| Crystal | Space group | Case | Method | Mass that the first step takes up as Al [%] |
|---|---|---|---|---|
| WNiP | P-62m | - | DFT-r2SCAN | 2.0 |
| ZrH3 | Pm-3n | - | DFT-r2SCAN | 9.5 |
| DyNiGe2 | Immm | - | DFT-r2SCAN | 4.9 |
| hexagonal HfNb2S3 | P-62m, hexagonal | - | DFT-r2SCAN | 1.8 |
| tetragonal Zr2Ti2Cu2O | I4/mmm, tetragonal | species: Al, start: crystal | DFT-r2SCAN | 8.5 |